Simulation summary

Q: What does r2SCAN+U give for Ruddlesden–Popper SrTb2Fe2O7?
A: The electron density of states mass is 7.9 m_e, the effective density of conduction states at 300 K is 5.6e+20 per cm³, the distance to the next conduction band of its spin is 0.00 eV, the hole mass is 1.4 m_e, the hole density of states mass is 5.4 m_e and the effective density of valence states at 300 K is 3.2e+20 per cm³.